With rev-vdW-DF2, we obtain for the surface reaction HCHO_ads → CH2_ads + O_ads on Ir(111) with 13.6 × 10¹⁴ cm⁻² of preadsorbed F (slab area 1.03 × 10⁻¹⁴ cm² per cell) (remark: the barrier may be too high, as the path starts above the reactants' lowest state) a C-O bond length in the transition state (breaking bond) of 2.33 Å, an abs(ν_imag) at the TS, rigid slab of 147 cm^-1, a Bader charge on the adsorbate in the transition state (net) of -0.17 e and a ZPE correction to the forward barrier of -0.07 eV. With rev-vdW-DF2, we obtain for CH3C(O)2CHC(CH3)O(ad) → acac(ad) + O(ad) on molybdenum (110) (acac: acetylacetonate) a C-O bond length in the transition state (breaking bond) of 1.75 Å, an abs(ν_imag) at the TS, rigid slab of 318 cm^-1, a Bader charge on the adsorbate in the transition state (net) of -2.38 e and a ZPE correction to the forward barrier of -0.03 eV. Calculations on the reaction CHCO* → CHC* + O* on Ru(10-15) with rev-vdW-DF2 yield a C-O bond length in the transition state (breaking bond) of 1.87 Å, an abs(ν_imag) at the TS, rigid slab of 468 cm^-1, a Bader charge on the adsorbate in the transition state (net) of -1.31 e and a ZPE correction to the forward barrier of -0.05 eV. With rev-vdW-DF2, we obtain for the reaction CHCHO* → C2H2* + O* on Co(0001) a C-O bond length in the transition state (breaking bond) of 1.76 Å, an abs(ν_imag) at the TS, rigid slab of 435 cm^-1, a Bader charge on the adsorbate in the transition state (net) of -1.25 e and a ZPE correction to the forward barrier of -0.08 eV. Calculations on the reaction CO* → C* + O* on Ni/Si-terminated NiSi(111) with rev-vdW-DF2 yield a C-O bond length in the transition state (breaking bond) of 2.00 Å, an abs(ν_imag) at the TS, rigid slab of 298 cm^-1, a Bader charge on the adsorbate in the transition state (net) of -2.71 e and a ZPE correction to the forward barrier of -0.04 eV. With rev-vdW-DF2, we obtain for CH2OH* → CH2* + OH* on Hf/N-terminated HfN(100) (remark: the program warned about an electronic state) a C-O bond length in the transition state (breaking bond) of 2.03 Å, an abs(ν_imag) at the TS, rigid slab of 414 cm^-1, a Bader charge on the adsorbate in the transition state (net) of -0.93 e and a ZPE correction to the forward barrier of -0.10 eV. Calculations on the reaction CO* → C* + O* on Rh(211) precovered with 7.5 O per nm² (1.07 nm² cell) with rev-vdW-DF2 (remark: the layer rearranges into a higher form than its reference, and a lower one may exist; the barrier may be too low, as DFT didn't follow the whole path) yield a C-O bond length in the transition state (breaking bond) of 2.26 Å, an abs(ν_imag) at the TS, rigid slab of 115 cm^-1, a Bader charge on the adsorbate in the transition state (net) of -0.90 e and a ZPE correction to the forward barrier of -0.04 eV. Calculations on COOH(ads) → CO(ads) + OH(ads) on NbSi2(10-12) with Si termination with rev-vdW-DF2 (remark: the surface itself rearranges) yield a C-O bond length in the transition state (breaking bond) of 1.68 Å, an abs(ν_imag) at the TS, rigid slab of 239 cm^-1, a Bader charge on the adsorbate in the transition state (net) of -0.76 e and a ZPE correction to the forward barrier of -0.08 eV. Calculations on COOH(ads) → CO(ads) + OH(ads) on CoSi2(111) with Si termination with rev-vdW-DF2 yield a C-O bond length in the transition state (breaking bond) of 1.48 Å, an abs(ν_imag) at the TS, rigid slab of 166 cm^-1, a Bader charge on the adsorbate in the transition state (net) of -0.65 e and a ZPE correction to the forward barrier of -0.07 eV. Calculations on the reaction acac* → CH3CCHC(CH3)O* + O* on Al-terminated RuAl(100) (acac: acetylacetonate) with rev-vdW-DF2 yield a C-O bond length in the transition state (breaking bond) of 1.93 Å, an abs(ν_imag) at the TS, rigid slab of 271 cm^-1, a Bader charge on the adsorbate in the transition state (net) of -2.58 e and a ZPE correction to the forward barrier of -0.06 eV. Calculations on the elementary step COH* → OH* + C* on Mo3Si(110) with Si termination with rev-vdW-DF2 yield a C-O bond length in the transition state (breaking bond) of 1.87 Å, an abs(ν_imag) at the TS, rigid slab of 352 cm^-1, a Bader charge on the adsorbate in the transition state (net) of -1.74 e and a ZPE correction to the forward barrier of -0.04 eV. Calculations on the surface reaction HCHO* → CH2* + O* on the Si-terminated MnP-type RhSi(011) surface (axes b < a < c) with rev-vdW-DF2 yield a C-O bond length in the transition state (breaking bond) of 2.26 Å, an abs(ν_imag) at the TS, rigid slab of 340 cm^-1, a Bader charge on the adsorbate in the transition state (net) of -1.30 e and a ZPE correction to the forward barrier of -0.08 eV.